Calculated properties

At the r2SCAN+rVV10 level, a zinc-for-gallium substitution in Ga1 Si2 Y2 (space group P4/mbm) (site fraction 1/6) shows a density of states within about 0.4 eV of the Fermi energy of 0.322 states/eV per atom.
At the DFT-PBEsol level, Ir3 Nb4 Rh1 (space group Pmmm) shows a density of states within about 0.4 eV of the Fermi energy of 0.812 states/eV per atom.